When the reactant complex (RC) of the protolysis Ga(C$_2$H$_5$)$_3$(g) + PH$_3$(g) → Ga(C$_2$H$_5$)$_2$(PH$_2$)(g) + C$_2$H$_6$(g) (singlet) is calculated with r2SCAN-D4//ωB97X-D3(BJ) (remark: not checked against measurements), the ΔH_298 with respect to the isolated reactants is -39.0 kJ mol⁻¹.
When Ti(CH$_3$)Cl$_3$* → TiCl$_3$* + CH$_3$* on H-precovered, Al-terminated Al$_3$Ti(110) (17.1 H/nm²) (1.4 nm² cell) is calculated with harmonic transition-state theory on r2SCAN+rVV10//rev-vdW-DF2 (remark: the same calculation in rev-vdW-DF2 missed its lab check on clean surfaces' barriers; the saddle has no imaginary mode on a rigid slab; the layer rearranges into a higher form than its reference, and a lower one may exist; the search may have missed a lower arrangement of the layer; may be too fast, as any rise to the separated fragments isn't counted), the log10 k$_f$(200 °C) in s⁻¹ is 11.7, the log10 k$_f$(300 °C) in s⁻¹ is 11.7 and the log10 k$_f$(400 °C) in s⁻¹ is 11.8.
We ran r2SCAN+rVV10 on the band of the free N-H stretch of hydrogen-bonded NH2 bonded to Al (one mode per cell) at the reacting site before the step N-H* + N-Hf(NH2)3* → (N)2Hf(NH2)2* + NH3 (earlier: HfCl4 binds at N-H and loses Cl as HCl, then NH3 replaces the grafted group's Cl with NH2, releasing HCl (three times)) on AlN(10-10), with one NH2 on each top Al and one H on each top N (0.9 nm² cell) (remark: not checked against measurements) and found that its integrated IR absorption intensity per cell, polarised along the surface normal is 0.0 km/mol.
When a C atom (bonded to H and 2 C, and to Zn of the surface) of intact adsorbed Pt(MeCp)Me3 on a-InGaZnO$_4$ with OH coverage of 6.9 nm⁻² (coverage 0.86 per nm²) is calculated with PBEsol ΔSCF on r2SCAN+rVV10 geometries (remark: its lab check passed, but had no case like this; one small patch, and a learned potential made the glass; the surface is metastable, as it has a lower form; partly dissociated, with a bond stretched by over 18%; a bond of the surface opens), the BE(C 1s) relative to E$_{vac}$ of the surface prior to adsorption (single-line experimental calibration) is 288.92 eV.
When the entrance-channel complex of the gas-phase MoBr$_4$ + SiHCl$_3$ → Mo(SiCl$_3$)Br$_3$ + HBr silylation (triplet) is calculated with ωB97X-D3(BJ), the distance between the H and Br atoms that become bonded in the reaction is 3.11 Å and the Mayer bond order for the hydrogen–bromine bond established in the course of the reaction is 0.00.
When the reaction Se-Se + H2O → Se-OH + H-Se of one molecule with one Se-Se bond in vitreous As$_2$Se$_3$ (at one 2.46 Å bond picked for a low transition state, with the attacked Se bonded to 1 As and 1 Se, and the leaving Se to 1 As and 1 Se at an angle of 80° to the bond, in the product) is calculated with r2SCAN+rVV10 (remark: a learned potential made the glass), the atoms-in-molecules (AIM) charge on the Se undergoing attack is 0.22 e, the Bader charge on the leaving Se atom is -0.09 e, the AIM charge on the oxygen atom from the reactant molecule is -1.11 e and the net atomic charge of the transferred H from Bader analysis is -0.02 e.
When a Ga$_{\mathrm{Ti}}$-Ga$_{\mathrm{Ti}}$ pair in rutile titanium(IV) oxide (P4$_2$/mnm) (charge -1, spin 1/2, about C2 symmetry, nucleus: O with 2 Ga at 2.04 Å and 1 Ti at 2.16 Å, with the most spin) is calculated with HSE06 hybrid DFT (remark: this charge is never the stable one), the isotropic ¹⁷O HFCC is -53.9 MHz, the anisotropic ¹⁷O hyperfine coupling constant b (A∥ = a + 2b) is -133 MHz, the ¹⁷O C$_Q$ is -13.9 MHz, the nuclear quadrupole coupling asymmetry η is 0.03, the Voronoi spin population of the atom is 0.902 electrons and the s-projected spin magnetization within the atom's PAW sphere is 0.013 electrons.
We ran transition-state theory with Eckart tunneling on PBE0-D3(BJ)//ωB97X-D3(BJ) on the gas-phase protolysis SiH3N(CH3)2 + CH3C(O)OH → SiH2(N(CH3)2)(OC(CH3)(O)) + H2 (remark: the same calculation in ωB97M-V missed its lab check on rates) and found that its log10 of the high-pressure-limit rate constant (cm³ molecule⁻¹ s⁻¹) at 100 °C is -24.4, its log10 of the high-pressure-limit rate constant (cm³ molecule⁻¹ s⁻¹) at 200 °C is -22.5, its log10 of the high-pressure-limit rate constant (cm³ molecule⁻¹ s⁻¹) at 300 °C is -21.3 and its log10 of the high-pressure-limit rate constant (cm³ molecule⁻¹ s⁻¹) at 400 °C is -20.5.
We ran r2SCAN+rVV10 on the band of the Si-O stretch of OH bonded to Si (mixed with the motion of the slab's own bonds; the lower in wavenumber of 2 such; one mode per cell) at the reacting site after the step O-Hf(C5H5)(NMe2)2* → O-HfH(C5H5)(NMe2)* + MeN=CH2 (earlier: HfCp(NMe2)3 binds at O-H and loses NMe2 as HNMe2) on (101) surface of α-cristobalite SiO$_2$ with 4.9 Q³ silanols/nm² (1.6 nm² cell) (remark: such values missed their lab check in r2SCAN+rVV10; the product may have lower forms) and found that its harm. freq. is 914 cm-1 and its harmonic frequency ω of the deuterated analog (D for H) is 920 cm-1.
When an O atom (bonded to 4 Zn at 1.93 to 2.00 Å) in In-Zn-O in the amorphous phase (In:Zn at. ratio 1:2) (defect-free, quenched sample 6) is calculated with r2SCAN meta-GGA (remark: such values missed their lab check; a learned potential made the glass), the ¹⁷O C_Q is 2.44 MHz and the asymmetry parameter of the nuclear quadrupole interaction is 0.53.
When the 48 Ga atoms in amorphous mixed oxide of indium, gallium and zinc in the atomic proportions 1:4:1 (defect-free, quenched sample 7) is calculated with r2SCAN meta-GGA (remark: not checked against measurements; a learned potential made the glass), the one-sigma scatter of initial-state 1s BE shifts among Ga atoms is 0.26 eV, the most negative deviation of the initial-state gallium 1s binding energy from its mean is -0.61 eV and the maximum initial-state Ga 1s binding-energy shift relative to the mean over these atoms is 0.69 eV.
When a V$_{\mathrm{O}}$-H$_{\mathrm{i}}$ pair in ordered Hf$_{0.5}$Zr$_{0.5}$O$_2$ (Pc) (on the O site with 2 Hf + 2 Zr neighbours at a mean 2.19 Å, net spin 0 μB at charge -1 and 1 μB at charge -2, in a metastable form at charge -2) is calculated with DD-r2SCAN (remark: such values missed their lab check), the vertical optical transition energy for electron ionization at q = -2 is 1.50 eV.
We ran r2SCAN meta-GGA on beryllium monoxide (P6$_3$mc) (wurtzite structure, in shear on (10-10) along [-12-10], other stresses relaxed) and found that its shear-induced dilatation at 21% shear strain is 0.0 %, its shear-induced dilatation at 24.5% shear strain is -0.1 %, its shear-induced dilatation at 28% shear strain is -0.4 %, its shear-induced dilatation at 31.5% shear strain is -0.7 % and its shear-induced dilatation at 35% shear strain is -1.2 %.
When Nb on Zr's site next to Y on Zr's site in monoclinic ZrO2 (P21/c) (in its lowest form at each charge) is calculated with DD-r2SCAN (remark: its two charges lie on unlike sites or axes; not checked against measurements), the acceptor ionization energy (0/-) is 4.39 eV, the linear pressure coefficient of ε(0/-1) − E$_{VBM}$ is 18 meV/GPa and the pressure coefficient of the energy separation from the (0/-1) level up to the CBM is -16 meV/GPa.
When interstitial K in tetragonal PbTiO3 (P4mm) is calculated with r2SCAN with HSE06 band edges + a hydrogenic model with r2SCAN's band mass (remark: a lower state may be missing; the host's gap is unsure), the (+/0) CTL above the VBM is 3.04 eV and the donor ionization energy (+/0) is 0.01 eV.
When an O atom (bonded to 4 In; 3.27 Å from the defect) at an O vacancy (charge +2; the missing O was bonded to 1 In, 1 Ga and 1 Zn; nearest metals In at 2.2 Å, Ga at 2.5 Å, Zn at 2.7 Å, Zn at 2.7 Å and In at 3.5 Å) in amorphous mixed oxide of indium, gallium and zinc in the atomic proportions 3:2:1 is calculated with LAK on r2SCAN geometries (remark: such values missed their lab check; a learned potential made the glass), the ¹⁷O C_Q is 1.52 MHz.